Q: What does r2SCAN on HSE06 geometries give for a substitutional cadmium dopant in elemental silicon-I (charge -1, spin 1/2, about Cs symmetry, nucleus: Si with 3 Si at 2.32 to 2.35 Å and 1 Cd at 2.49 Å, 4.07 Å from the atom with the most spin, mean of 2 alike) (remark: sensitive to the k-mesh; the isotropic part lacks core polarization)?
A: The isotropic hyperfine constant a(²⁹Si) is -13.1 MHz and the axial spin-dipolar term b of the ²⁹Si A-tensor (A∥ = a_iso + 2b) is -5.29 MHz.